Formula, Space group, Functional, Result
Ba2Ag2S3, C2/m, r2SCAN+rVV10, hole mass 4° off the bc-plane normal 0.49 m_e; hole effective mass along the b axis 0.94 m_e; hole effective mass at 4 degrees from the crystallographic c direction 2.7 m_e
C10H12BN3O2, Pc, r2SCAN+rVV10, hole effective mass along the b axis 6.5 m_e; hole effective mass mh* at 6° from [100] 8.7 m_e; hole mass 6° off the ab-plane normal 32 m_e
Sr2HgNpS5, Cmc21, r2SCAN+rVV10, effective hole mass parallel to a 0.44 m_e; effective hole mass along the crystallographic c axis 1.3 m_e; hole effective mass along the b axis 2.6 m_e
Ag2Sn3Te4, C2/m, r2SCAN+rVV10, hole effective mass along the b axis 0.14 m_e; hole mass 2° off the bc-plane normal 0.21 m_e; hole effective mass at 2 degrees from the crystallographic c direction 0.22 m_e
Tl2VCl4, I4/mmm, r2SCAN+U+rVV10, mh* (ab plane) 5.4 m_e; effective hole mass along the crystallographic c axis 45 m_e
NaCr3O8, C2/m, r2SCAN+U, hole effective mass along the b axis 6.3 m_e; hole effective mass mh* at 16° from [100] 17 m_e
Na2YIO6, P21/c, r²SCAN, hole mass 25° off the bc-plane normal 6.1 m_e; hole effective mass along the b axis 9.0 m_e; effective mass of holes at an angle of 5° to [10−1] 23 m_e
ordered CuIn0.5Al0.5Te2, I-4, r2SCAN+rVV10, mh* (ab plane) 0.54 m_e; effective hole mass along the crystallographic c axis 0.52 m_e
K3Mn2GeCl9, P-3m1, r2SCAN+U+rVV10, mh* (ab plane) 0.91 m_e; effective hole mass along the crystallographic c axis 5.5 m_e
C6H16Cl4N2O4Pd, P-1, r2SCAN+rVV10, hole mass 6° off the bc-plane normal 13 m_e; hole mass mh at 5° off the b-axis 42 m_e
RbAuF4, I4/mcm, r²SCAN, mh* (ab plane) 6.8 m_e; effective hole mass along the crystallographic c axis 13 m_e
SrSe2, I4/mcm, r2SCAN+rVV10, mh* (ab plane) 0.34 m_e; effective hole mass along the crystallographic c axis 2.1 m_e
Ca6PoSe5, C2/m, r2SCAN+rVV10, effective mass of holes at an angle of 13° to [101] 0.46 m_e; hole effective mass along the b axis 0.85 m_e; effective mass of holes at an angle of 12° to [10−1] 0.89 m_e
CsTlZnF6, Imma, r²SCAN, effective hole mass parallel to a 0.78 m_e; effective hole mass along the crystallographic c axis 2.7 m_e; hole effective mass along the b axis 4.1 m_e
C10H8N6, P21/c, r2SCAN+rVV10, effective hole mass along the crystallographic c axis 1.8 m_e; hole effective mass along the b axis 3.0 m_e
LaB2O4Br, P-1, r²SCAN, hole effective mass at 8° from the normal to the ac plane 0.63 m_e; hole effective mass mh* at 2° from [100] 6.3 m_e